compound, space group, system, functional, work function [eV]
orthorhombic ScGe3 (0 0 1) surface, Cmcm, 9.5 Å slab, r2SCAN+SOC, 4.33
monoclinic YZr5N6 (0 1 0) surface, C2/m, 14.6 Å slab, HSE06, 2.48